{"formula": "HfIn2", "case": "(001) film, about 13 Å thick, with Zn for the outermost In", "xc": "rev-vdW-DF2", "N(E) within ~0.2 eV of E_F [states/eV per atom]": 0.546}
{"formula": "LaPdBi2", "sg": "#129", "xc": "r²SCAN+SOC", "N(E) within ~0.2 eV of E_F [states/eV per atom]": 0.601}